Computed values

When Ca2Ru2SnSi (P4mm) is calculated with r²SCAN, the nearest neighbours (Ru–Si) is 2.40 Å, the nearest neighbours (Ru–Sn) is 2.66 Å and the nearest neighbours (Ca–Ru) is 2.97 Å.
We ran r2SCAN+rVV10 on FrRbTl₂Cl₈ (I4̄) and found that its nearest neighbours (Tl–Cl) is 2.45 Å, its nearest neighbours (Rb–Cl) is 3.35 Å and its nearest neighbours (Fr–Cl) is 3.48 Å.
We ran r2SCAN+rVV10 on C₆H₆FN (Pca2₁) and found that its nearest neighbours (H–N) is 1.01 Å, its nearest neighbours (C–H) is 1.08 Å, its nearest neighbours (C–F) is 1.36 Å and its nearest neighbours (C–N) is 1.38 Å.
We ran r²SCAN on HfPd6Sn (P4/mmm) and found that its nearest neighbours (Hf–Pd) is 2.80 Å, its nearest neighbours (Pd–Pd) is 2.80 Å and its nearest neighbours (Pd–Sn) is 2.82 Å.
When C₁₀H₁₄CoN₈O₂ (C2/m) is calculated with r2SCAN+rVV10, the nearest neighbours (C–H) is 1.09 Å, the nearest neighbours (C–N) is 1.17 Å, the nearest neighbours (C–O) is 1.25 Å and the nearest neighbours (Co–N) is 2.08 Å.
We ran r2SCAN+rVV10 on C₅H₁₁F₃N₂ (P1̄) and found that its nearest neighbours (H–F) is 1.00 Å, its nearest neighbours (C–H) is 1.08 Å and its nearest neighbours (C–N) is 1.33 Å.
When AgAlGeO₄ (I4̄) is calculated with r²SCAN, the nearest neighbours (Ge–O) is 1.75 Å, the nearest neighbours (Al–O) is 1.76 Å and the nearest neighbours (Ag–O) is 2.40 Å.
We ran r²SCAN on Li₃SnSiO₄(BO₃) (P2₁/m) and found that its nearest neighbours (B–O) is 1.34 Å, its nearest neighbours (Si–O) is 1.61 Å, its nearest neighbours (Li–O) is 1.91 Å and its nearest neighbours (Sn–O) is 2.02 Å.
When K₃H₂Br (P3̄m1) is calculated with r2SCAN+rVV10, the nearest neighbours (K–H) is 2.89 Å and the nearest neighbours (K–Br) is 3.20 Å.
When Ba₈Cu₃In₄N₅ (Immm) is calculated with r2SCAN+rVV10, the nearest neighbours (Cu–N) is 1.86 Å, the nearest neighbours (Ba–N) is 2.63 Å and the nearest neighbours (In–In) is 3.07 Å.
We ran r²SCAN on Ti₅Mn₄ (P3̄m1) and found that its nearest neighbours (Ti–Mn) is 2.54 Å.
When La₆ZnGe₂ (Immm) is calculated with r²SCAN, the nearest neighbours (Ge–Ge) is 2.52 Å, the nearest neighbours (La–Ge) is 3.08 Å and the nearest neighbours (La–Zn) is 3.20 Å.
We ran r²SCAN on Ti4NiBi2 (I4/mcm) and found that its nearest neighbours (Ni–Ni) is 2.39 Å, its nearest neighbours (Ti–Ni) is 2.56 Å and its nearest neighbours (Ti–Bi) is 2.96 Å.
We ran r²SCAN on CsTm₂Cu₃Se₅ (Cmcm) and found that its nearest neighbours (Cu–Se) is 2.36 Å, its nearest neighbours (Tm–Se) is 2.79 Å and its nearest neighbours (Cs–Se) is 3.49 Å.
We ran r2SCAN+rVV10 on TlCaLaCl6 (P-31c) and found that its nearest neighbours (Ca–Cl) is 2.73 Å, its nearest neighbours (La–Cl) is 2.79 Å and its nearest neighbours (Tl–Cl) is 3.17 Å.
When Zr2CoNi6 (C2/m) is calculated with r²SCAN, the nearest neighbours (Co–Ni) is 2.34 Å, the nearest neighbours (Ni–Ni) is 2.34 Å and the nearest neighbours (Zr–Ni) is 2.70 Å.
We ran r²SCAN on Cu₂Co₃PdSe₈ (R3m) and found that its nearest neighbours (Co–Se) is 2.36 Å, its nearest neighbours (Cu–Se) is 2.38 Å and its nearest neighbours (Pd–Se) is 2.43 Å.
When La₃Rh (Cmcm) is calculated with r²SCAN, the nearest neighbours (La–Rh) is 2.93 Å.
We ran r²SCAN on Ta₈Mn (I4/mmm) and found that its nearest neighbours (Ta–Mn) is 2.80 Å and its nearest neighbours (Ta–Ta) is 2.82 Å.
When RbFeInCl₆ (C2) is calculated with r2SCAN+U+rVV10, the nearest neighbours (Fe–Cl) is 2.47 Å, the nearest neighbours (In–Cl) is 2.52 Å and the nearest neighbours (Rb–Cl) is 3.23 Å.
We ran r²SCAN on Pr₃Ni₄Ge₄ (Immm) and found that its nearest neighbours (Ni–Ge) is 2.35 Å, its nearest neighbours (Pr–Ge) is 3.11 Å and its nearest neighbours (Pr–Ni) is 3.12 Å.
When Li₂NdDyO₂Se₂ (P4mm) is calculated with r²SCAN, the nearest neighbours (Dy–O) is 2.24 Å, the nearest neighbours (Nd–O) is 2.33 Å and the nearest neighbours (Li–Se) is 2.52 Å.
We ran r2SCAN+rVV10 on RbLiCdSe2 (I-4m2) and found that its nearest neighbours (Cd–Se) is 2.65 Å, its nearest neighbours (Li–Se) is 2.65 Å and its nearest neighbours (Rb–Se) is 3.65 Å.
When Ti₆MoRh₅ (Cmmm) is calculated with r²SCAN, the nearest neighbours (Ti–Mo) is 2.66 Å and the nearest neighbours (Ti–Rh) is 2.66 Å.
When CrB-type vanadium monoboride (Cmcm) is calculated with r²SCAN, the nearest neighbours (B–B) is 1.79 Å and the nearest neighbours (V–B) is 2.22 Å.
When NiPdGe₂ (Pmc2₁) is calculated with r²SCAN, the nearest neighbours (Ni–Ge) is 2.37 Å and the nearest neighbours (Pd–Ge) is 2.46 Å.
When Bi₂MnPtO₈ (Cmmm) is calculated with r²SCAN, the nearest neighbours (Mn–O) is 1.90 Å, the nearest neighbours (Pt–O) is 1.97 Å and the nearest neighbours (Bi–O) is 2.16 Å.
When PbAlPuO₆ (P3̄1c) is calculated with r²SCAN, the nearest neighbours (Al–O) is 1.92 Å, the nearest neighbours (Pu–O) is 2.00 Å and the nearest neighbours (Pb–O) is 2.53 Å.
When Ba₃SrGa₂ (Pmc2₁) is calculated with r²SCAN, the nearest neighbours (Ba–Ga) is 3.35 Å and the nearest neighbours (Sr–Ga) is 3.42 Å.
We ran r2SCAN+rVV10 on SrNdCuSe₃ (Cmcm) and found that its nearest neighbours (Cu–Se) is 2.45 Å, its nearest neighbours (Nd–Se) is 2.92 Å and its nearest neighbours (Sr–Se) is 3.10 Å.
We ran r²SCAN on CsPu₃F₁₀ (Cm) and found that its nearest neighbours (Pu–F) is 2.29 Å and its nearest neighbours (Cs–F) is 2.94 Å.
When C₈H₁₈N₁₀S₂ (P1̄) is calculated with r2SCAN+rVV10, the nearest neighbours (C–H) is 1.09 Å, the nearest neighbours (N–N) is 1.26 Å, the nearest neighbours (C–N) is 1.35 Å and the nearest neighbours (C–S) is 1.78 Å.